Co7Pt [Fmm2] by DFT-PBEsol -> calculated band-gap energy 0.00 eV
PbSnMgTe3 [Imm2, orthorhombic], +3% (100) biaxial strain by GW (G₀W₀@HSE06) -> calculated band-gap energy 0.46 eV
NbW2CrN2 [P4mm, tetragonal] by PBEsol+DMFT -> calculated band-gap energy 0.00 eV
Al2Ga2Se3Te3 [P2/m, monoclinic] by HSE06+D3(BJ) -> calculated band-gap energy 0.00 eV
Ti3Nb3Pd2 [R32, rhombohedral] by hybrid DFT (HSE06) -> calculated band-gap energy 0.00 eV
PbNb6S16 [Amm2, orthorhombic], P = 4 GPa by hybrid DFT (HSE06) -> calculated band-gap energy 0.00 eV
NbSb [P213, cubic] by HSE03 -> calculated band-gap energy 0.00 eV
MgHgZn3Te5 [Imm2, orthorhombic] by DFT (r2SCAN) -> calculated band-gap energy 1.26 eV
Ni8AgSn3 [P-6m2, hexagonal] by HLE17 -> calculated band-gap energy 0.00 eV
IrAsTe [Pca21, orthorhombic], ε = -2.25% along [010], all other strain components zero by DFT (r2SCAN) -> calculated band-gap energy 0.91 eV
AgHgS [Ima2, orthorhombic] by rev-vdW-DF2 -> calculated band-gap energy 1.11 eV
SrCaNi2O4 [I4/mmm, tetragonal] by TASK -> calculated band-gap energy 0.00 eV